First-principles data

Formula	Space group	Method	Remark	Mixing energy relative to RbBr and AgBr in the Fm-3m structure [meV atom⁻¹]
RbAgBr2	P4/mmm	DFT-PBEsol	doubtful: the cell and its end members may not have kept one structure	179.5